First-principles data

[DFT (r2SCAN)] rhombohedral Al₂O₃ (R-3c, no. 167), corundum structure, uniaxial compression along [2-1-10], all other stress components relaxed: lowest vibrational frequency of a small supercell strained 12% in compression (rigid translations removed, imaginary shown as negative) = 5.39 THz
[DFT (r2SCAN)] cubic TiN (Fm-3m, no. 225), under equibiaxial tensile strain in the (110) plane, relaxed along the normal (remark: run without spin, though a magnetic state lies lower at the highest stress; past the first instability in r2SCAN): lowest normal-mode frequency of a small supercell at biaxial strain ε = 10% (centre-of-mass translations omitted, negative for an unstable mode) = -2.27 THz, lowest normal-mode frequency of a small supercell at biaxial strain ε = 12% (centre-of-mass translations omitted, negative for an unstable mode) = -3.97 THz, lowest normal-mode frequency of a small supercell at biaxial strain ε = 20% (centre-of-mass translations omitted, negative for an unstable mode) = -8.09 THz
[DFT (r2SCAN)] tetragonal MoSi₂ (I4/mmm, no. 139), C11b structure, equibiaxial tension in the (001) plane, out-of-plane stress relaxed: lowest normal-mode frequency of a small supercell at biaxial strain ε = 12% (centre-of-mass translations omitted, negative for an unstable mode) = 0.89 THz
[DFT (r2SCAN)] cubic Si (Fd-3m, no. 227), under [110] uniaxial tensile stress: frequency of the softest non-translational phonon mode in a small supercell under 20% tensile strain (negative values denote imaginary modes) = 3.65 THz
[DFT (r2SCAN)] Ta (Im-3m), in biaxial tension in (111), equal strains in the plane, free along its normal: lowest normal-mode frequency of a small supercell at biaxial strain ε = 4% (centre-of-mass translations omitted, negative for an unstable mode) = 0.93 THz, lowest normal-mode frequency of a small supercell at biaxial strain ε = 6% (centre-of-mass translations omitted, negative for an unstable mode) = 0.20 THz
[DFT (r2SCAN)] cubic NiAl (Pm-3m, no. 221), under equibiaxial tensile strain in the (100) plane, relaxed along the normal (remark: past the first instability in r2SCAN): lowest normal-mode frequency of a small supercell at biaxial strain ε = 8% (centre-of-mass translations omitted, negative for an unstable mode) = -0.75 THz, lowest normal-mode frequency of a small supercell at biaxial strain ε = 12% (centre-of-mass translations omitted, negative for an unstable mode) = -1.78 THz, lowest normal-mode frequency of a small supercell at biaxial strain ε = 20% (centre-of-mass translations omitted, negative for an unstable mode) = -2.42 THz
[DFT (r2SCAN)] cubic Ir (Fm-3m, no. 225), under [100] uniaxial tensile stress: frequency of the softest non-translational phonon mode in a small supercell under 10% tensile strain (negative values denote imaginary modes) = 1.35 THz